DFT results

| crystal | case | theory | remark | most stable charge state over the full E_F range of the a-InGaZn4O7 bandgap [e] |
|---|---|---|---|---|
| an O vacancy with added F near the interface of amorphous Al2O3 on amorphous InGaZn4O7 | 5.2 Å into the amorphous Al2O3 from interface 1 | DFT (r2SCAN) | one site in one model; shallow levels aren't counted; includes a wider rearrangement of the stack | 1 |
| an O vacancy with added 2 F near the interface of amorphous HfO2 on amorphous InGaZn4O7 | 1.8 Å into the amorphous HfO2 from interface 1 | DFT (r2SCAN) | one site in one model; shallow levels aren't counted | 0.00 |